Computed values

Sn3SiO8 (R-3) | r2SCAN | wavenumber of the lowest-lying optical phonon at the Brillouin zone centre (negative if imaginary) 99.92 1/cm
Pb2AsI (R3m) | PBEsol | wavenumber of the lowest-lying optical phonon at the Brillouin zone centre (negative if imaginary) 51.75 1/cm
TiSnTaSe6 (P3m1) | rVV10 | wavenumber of the lowest-lying optical phonon at the Brillouin zone centre (negative if imaginary) 19.27 1/cm
Mn3CdN (Pm-3m) | PET-OMat-S (machine-learned potential) (remark: not the ground state) | wavenumber of the lowest-lying optical phonon at the Brillouin zone centre (negative if imaginary) 157.2 1/cm
K2Na2SnO4 (C2/m) | SevenNet-l3i5+D3(BJ) (machine-learned potential) | wavenumber of the lowest-lying optical phonon at the Brillouin zone centre (negative if imaginary) 113.6 1/cm
AuBiOTe (Cmme), at 4.5 GPa | r2SCAN | wavenumber of the lowest-lying optical phonon at the Brillouin zone centre (negative if imaginary) 10.67 1/cm
TiIrPtNi (Pmmm) | r2SCAN | wavenumber of the lowest-lying optical phonon at the Brillouin zone centre (negative if imaginary) 112.8 1/cm
ordered HgS0.5Te0.5 (Pmn2_1), at 1.5 GPa | PET-OMat-S (machine-learned potential) | wavenumber of the lowest-lying optical phonon at the Brillouin zone centre (negative if imaginary) 11.90 1/cm
TiNi5P (P4/mmm) | r2SCAN | wavenumber of the lowest-lying optical phonon at the Brillouin zone centre (negative if imaginary) 159.2 1/cm
TiTa4 (R-3m), under biaxial strain of -2.4% in the (0001) plane | r2SCAN | wavenumber of the lowest-lying optical phonon at the Brillouin zone centre (negative if imaginary) 93.12 1/cm
CuIn4P4Se (R3m) | r2SCAN | wavenumber of the lowest-lying optical phonon at the Brillouin zone centre (negative if imaginary) 32.29 1/cm
Li2Ga (Cmcm) | PBEsol | wavenumber of the lowest-lying optical phonon at the Brillouin zone centre (negative if imaginary) 70.20 1/cm
HfNiBi (F-43m), (110) in-plane biaxial strain of +3%, no out-of-plane cell relaxation | r2SCAN | wavenumber of the lowest-lying optical phonon at the Brillouin zone centre (negative if imaginary) 113.3 1/cm
MgZrIrMn (F-43m) | HISS | wavenumber of the lowest-lying optical phonon at the Brillouin zone centre (negative if imaginary) 123.5 1/cm
RuPtGa2 (P4/mmm) | PBEsol | wavenumber of the lowest-lying optical phonon at the Brillouin zone centre (negative if imaginary) 102.2 1/cm | basal-plane resistivity due to electron-phonon scattering at 300 K 14.03 μΩ·cm | c-axis resistivity due to electron-phonon scattering at 300 K 13.74 μΩ·cm | total EPC strength λ 0.363 | mean free path of electrons at 300 K 13.48 nm
ScReNi4 (F-43m) | PBEsol | wavenumber of the lowest-lying optical phonon at the Brillouin zone centre (negative if imaginary) 35.99 1/cm
Ir2CuZn3 (Cmmm), in the unit cell of Ir2AuZn3 | PET-OMAD-S (machine-learned potential) | wavenumber of the lowest-lying optical phonon at the Brillouin zone centre (negative if imaginary) 50.19 1/cm
SrPbCu2As2 (P-3m1) | r2SCAN | wavenumber of the lowest-lying optical phonon at the Brillouin zone centre (negative if imaginary) 45.20 1/cm
Pb4CdTe5 (I4/mmm) | PBEsol | wavenumber of the lowest-lying optical phonon at the Brillouin zone centre (negative if imaginary) -39.03 1/cm
WO3 (P-421m), +1.5% biaxial strain in the (001) plane | HSE06 | wavenumber of the lowest-lying optical phonon at the Brillouin zone centre (negative if imaginary) 60.59 1/cm
TiNbGa2As2 (P4mm) | SevenNet-0 (machine-learned potential) | wavenumber of the lowest-lying optical phonon at the Brillouin zone centre (negative if imaginary) 76.95 1/cm
sodium monoxide (Fm-3m) | PBEsol | wavenumber of the lowest-lying optical phonon at the Brillouin zone centre (negative if imaginary) 238.3 1/cm | mean κ_lat (T = 300 K) 8.027 W/m-K | average lattice thermal conductivity of the isotopically pure crystal at 300 K 8.028 W/m-K
Mg3Hg3S4Te2 (P3m1) | MACE-MPA-0 (machine-learned potential) | wavenumber of the lowest-lying optical phonon at the Brillouin zone centre (negative if imaginary) 17.10 1/cm
LaCuSb2 (P4/nmm) | PET-MAD-S 1.6 (machine-learned potential) | wavenumber of the lowest-lying optical phonon at the Brillouin zone centre (negative if imaginary) 35.76 1/cm